Simulation summary

With B2GP-PLYP-D3(BJ)//ωB97X-D3(BJ), we obtain for gas-phase dissociative attachment (e + Rh(CO)(NO) → NO⁻ + Rh(CO)) (remark: not checked against measurements) a thermodynamic threshold energy at 0 K of 2.72 eV.

With ωB97M-V//ωB97X-D3(BJ), we obtain for the gas-phase dissociative electron attachment e⁻ + Rh(NMe2)2 → Rh(NMe2)⁻ + NMe2 (remark: not checked against measurements; spin-contaminated) a thermodynamic threshold energy at 0 K of 1.89 eV.

With r2SCAN-D4//ωB97X-D3(BJ), we obtain for the electron-induced heterolytic cleavage MoOBr → MoO⁺ + Br⁻ in the gas phase (remark: not checked against measurements; a ground state's spin is unsure) a thermodynamic threshold energy at 0 K of 8.47 eV.

With B2GP-PLYP-D3(BJ)//ωB97X-D3(BJ), we obtain for the gas-phase dissociative ionization e⁻ + CH2SH → CH2⁺ + SH + 2 e⁻ (parent molecule: sulfanylmethyl radical) (remark: not checked against measurements) a thermodynamic threshold energy at 0 K of 14.01 eV.

With r2SCAN-D4//ωB97X-D3(BJ), we obtain for the dissociation of an isolated ZnH(SiH3) molecule into Zn(SiH3) and H⁻ upon capture of a free electron (remark: not checked against measurements) a thermodynamic threshold energy at 0 K of 2.48 eV.

With CCSD(T)//ωB97X-D3(BJ), we obtain for the gas-phase ion-pair formation e⁻ + ZrBr2 → ZrBr⁺ + Br⁻ + e⁻ (remark: not checked against measurements) a thermodynamic threshold energy at 0 K of 7.97 eV.

With B2GP-PLYP-D3(BJ)//ωB97X-D3(BJ), we obtain for the gas-phase dissociative ionization e⁻ + 1-C6H12 → CH3CH2CHCH2CHCH2⁺ + H + 2 e⁻ (parent molecule: 1-hexene) (remark: this method's mean absolute error is over its lab check's limit) a thermodynamic threshold energy at 0 K of 10.78 eV.

With PBE0-D3(BJ)//ωB97X-D3(BJ), we obtain for the gas-phase dissociative electron attachment e⁻ + InCl(OMe) → In(OMe)⁻ + Cl (remark: not checked against measurements) a thermodynamic threshold energy at 0 K of 1.86 eV.

Calculations on the gas-phase dissociative electron attachment e⁻ + SiHClI → SiHI + Cl⁻ with PBE0-D3(BJ)//ωB97X-D3(BJ) (remark: not checked against measurements) yield a thermodynamic threshold energy at 0 K of -0.04 eV.

With PBE0-D3(BJ)//ωB97X-D3(BJ), we obtain for the gas-phase ion-pair formation e⁻ + Nb(NtBu)(OH)3 → Nb(OH)3⁻ + NtBu⁺ (rearranged) + e⁻ (remark: not checked against measurements) a thermodynamic threshold energy at 0 K of 11.16 eV.

With ωB97M-V//ωB97X-D3(BJ), we obtain for the gas-phase dissociative ionization e⁻ + InMe2(CH2tBu) → InMe(CH2tBu) + CH3⁺ + 2 e⁻ (remark: not checked against measurements) a thermodynamic threshold energy at 0 K of 12.49 eV.

Calculations on dissociative ionization of gaseous AsHI into AsI + H⁺ + 2 e⁻ by electron impact with r2SCAN-D4//ωB97X-D3(BJ) (remark: not checked against measurements) yield a thermodynamic threshold energy at 0 K of 16.33 eV.

Calculations on the gas-phase dissociative ionization e⁻ + GeH(NMe2) → GeH + NMe2⁺ + 2 e⁻ with CCSD(T)//ωB97X-D3(BJ) (remark: not checked against measurements; a ground state's spin is unsure; the ion is taken intact, though it has a lower isomer) yield a thermodynamic threshold energy at 0 K of 12.35 eV.

Calculations on the gas-phase dissociative ionization e⁻ + Sn(tBu)(NMe2) → Sn(NMe2)⁺ + tBu + 2 e⁻ with PBE0-D3(BJ)//ωB97X-D3(BJ) (remark: not checked against measurements) yield a thermodynamic threshold energy at 0 K of 8.11 eV.

Calculations on the gas-phase dissociative electron attachment e⁻ + SnH3(NHtBu) → SnH2(NHtBu) + H⁻ with B2GP-PLYP-D3(BJ)//ωB97X-D3(BJ) (remark: not checked against measurements) yield a thermodynamic threshold energy at 0 K of 2.45 eV.

Calculations on Cl atom elimination from SiClBr3 upon gas-phase electron capture to leave the SiBr3⁻ anion with B2GP-PLYP-D3(BJ)//ωB97X-D3(BJ) (remark: not checked against measurements) yield a thermodynamic threshold energy at 0 K of 1.37 eV.